First-principles data

At the HSE06 level, K2TcO4 (I4/mmm) shows an average volume per atom of 14.5 Å3/atom. According to PBE, rock-salt NaBr (Fm$\bar{3}$m) has a mass per unit volume of 3.11 g/cm^3, an energy above the convex hull of competing phases of -1056 meV/atom and an E$_{coh}$ per atom of 2.81 eV per atom. Experiment gives it a density of 3.202 g/cm³ (B1) and a cohesive energy of 3.05 eV per atom (from formation heats). According to r²SCAN, Cs$_{2}$RuH$_{6}$Te (Imm2) has a q$_{Bader}$(H) of -0.25 e. At the r2SCAN+U level, MoFeSr$_{2}$O$_{6}$ (#12) shows a formation enthalpy of -2.54 eV per atom. At the r²SCAN level, MAX-phase Hf$_{2}$SnN shows a formation enthalpy of -1.09 eV per atom. At the r²SCAN level, Li$_{8}$Fe$_{3}$Pd$_{9}$ (P4/mmm) (remark: the magnetic order is undecided) shows a net spin moment of 0.47 Bohr magnetons per atom. According to r2SCAN+rVV10, K$_{2}$NiRuH$_{6}$ (Fm$\bar{3}$m) has a modulus of elasticity in shear of 52 GPa and a Young's modulus (Y) of 125 GPa. At the r2SCAN+U fit to orders, Monte Carlo level, NiCrO(PO$_{4}$) (C2/c) (transition: Curie) shows a Curie temperature from energy mapping of 31 K.